First-principles data

r²SCAN+rVV10 predicts that rutile-structured TiO2 with Ti-site co-substitution of 4 In and 4 Sb per 8-f.u. supercell (energetically most favorable arrangement found, stress-free cell (P-421m)) (remark: not checked against measurements) has an effective coordination number (ECN) of antimony of 6, a maximum atomic displacement of Sb relative to its ideal position of 0.02 Å and a maximum atomic displacement of O relative to its ideal position of 0.15 Å.
r²SCAN+rVV10 predicts that anatase TiO2 with 1 Sb for Ti and 1 N for O in 8 formula units (lowest arrangement found, stress-free, space group Cm) (remark: not checked against measurements) has an effective coordination number (ECN) of antimony of 6, a maximum atomic displacement of Sb relative to its ideal position of 0.02 Å, a maximum atomic displacement of O relative to its ideal position of 0.08 Å and a maximum atomic displacement of N relative to its ideal position of 0.06 Å.
r²SCAN+rVV10 gives Hf0.5Zr0.5O2 (polar orthorhombic Pca2₁) doped with Sb on 18.8% of the cation sublattice and charge-balanced by vacancies on 4.69% of O sites (stress-free, Hf13Zr13Sb6O61 SQS supercell, one configuration) an effective CN of Sb of 4.3, a mean bond distance of Sb to its bonded neighbours of 2.119 Å, an effective CN of Hf of 6.5, a mean bond distance of Hf to its bonded neighbours of 2.125 Å, an effective CN of Zr of 6.3 and a mean bond distance of Zr to its bonded neighbours of 2.132 Å.
r²SCAN+rVV10 gives polar orthorhombic (Pca21) Hf0.5Zr0.5O2 with Sb on 6.25% of the cation sites and compensating vacancies on 1.56% of the O sites (stress-free, one quasi-random Hf15Zr15Sb2O63 cell) an effective CN of Sb of 5.0, a mean bond distance of Sb to its bonded neighbours of 2.169 Å, an effective CN of Hf of 6.7, a mean bond distance of Hf to its bonded neighbours of 2.129 Å, an effective CN of Zr of 6.6 and a mean bond distance of Zr to its bonded neighbours of 2.144 Å.
r²SCAN+rVV10 predicts that Sb-doped tetragonal (P42/nmc) ZrO2 with Sb on 12.5% of cation sites and compensating vacancies on 3.12% of O sites (stress-free, Zr28Sb4O62 SQS supercell, one configuration) (remark: the tetragonal cell is distorted, and is tetragonal only on average) has an effective CN of Sb of 4.0, a mean bond distance of Sb to its bonded neighbours of 2.098 Å, an effective CN of Zr of 6.4, a mean bond distance of Zr to its bonded neighbours of 2.144 Å, an effective CN of O of 3.2 and a mean bond distance of O to its bonded neighbours of 2.141 Å.
r²SCAN+rVV10 gives rutile-structured TiO2 with Ti-site co-substitution of 1 Al and 1 Sb per 16-f.u. supercell (lowest arrangement found, stress-free, space group Fmm2) (remark: not checked against measurements) an effective coordination number (ECN) of antimony of 6, a maximum atomic displacement of Sb relative to its ideal position of 0.00 Å, an average Al–ligand bond length of 1.915 Å, a minimum bond length around Al of 1.895 Å, an effective coordination number (ECN) of aluminum of 6 and a maximum atomic displacement of Al relative to its ideal position of 0.02 Å.